DFT results

crystal; space group; system; method; remark; result
W; Im-3m, cubic; Si substituting for W at a ⟨100⟩ edge dislocation, ⟨100⟩(011) slip system, dislocation line along ⟨011⟩, one defect every 8.9 Å along the dislocation; DFT (PBEsol); the same calculation in r2SCAN missed its lab check; dislocation binding energy E_b (E_b > 0 means attraction) 2.34 eV
GaAs; F-43m, cubic; Se_As substitutional defect at a 30° Shockley partial with As core, Burgers vector 1/6⟨112⟩, line along ⟨110⟩, glide plane (111), core structure: glide set, with its core atoms paired along the line, one defect per 16.0 Å of line; r2SCAN meta-GGA; "this method missed its lab check in Si; includes the potential of a charged line, which depends on the cell"; "binding energy to the dislocation (positive = attractive) at a Fermi level 0.1 eV above the VBM -0.03 eV; binding energy to the dislocation (positive = attractive) at a Fermi level 0.65 eV above the VBM 1.04 eV"